Calculated properties

crystal; symmetry; case; method; surface energy [J/m²]
MnNS; C2/m; (11-3) surface; r2SCAN+rVV10; 0.41